Calculated properties

compound & symmetry & system & experiment & method & remark & result \\
\hline
MgSiNSb & P3m1 & -1% uniaxial strain along [0001] & - & PBEsol & - & calculated energy gap 0.17 eV \\
LiInBr2 & P4/mmm & - & - & LAK & doubtful: it includes the strain energy of another functional's geometry & ΔH_f -1.22 eV per atom \\
zirconium silicate & R-3m & - & ZrSiO4 (zircon, I41/amd): density 4.669 g/cm³ (X-ray density) & PBE & - & lattice constant a 5.547 angstrom; lattice constant c 30.93 angstrom; crystal density 2.216 g/cm³; average nearest-neighbor distance 1.756 angstrom \\
ordered In0.5Al0.5N & Cm & - & - & PBEsol & - & lattice constant a 12.17 angstrom; lattice constant b 3.304 angstrom; lattice constant c 7.919 angstrom; crystal density 5.495 g/cm³; average nearest-neighbor distance 1.957 angstrom; conventional unit-cell parameter β 104.8 deg \\
ScIn4GaN6 & C2/m & (001) in-plane biaxial strain of -1.6% & - & PBEsol & - & lattice constant a 16.44 angstrom; lattice constant b 3.169 angstrom; lattice constant c 5.661 angstrom; crystal density 7.811 g/cm³; average nearest-neighbor distance 2.212 angstrom; minimum distance from In to its nearest neighbors 2.253 angstrom \\
YIn3O6 & R3 & - & - & HSE06@PBE & - & calculated smallest direct gap 3.581 eV \\
GeBi3SbS7 & P3m1 & - & - & HSE03 & doubtful: the step to a band edge, which was taken from another method's bands, may not hold here & calculated smallest direct gap 0.893 eV \\
beta-manganese dioxide & - & (001) in-plane biaxial strain of +2.4% & unstrained MnO2 (pyrolusite, P42/mnm): band gap 0.25 eV & r2SCAN & - & calculated energy gap 0.30 eV \\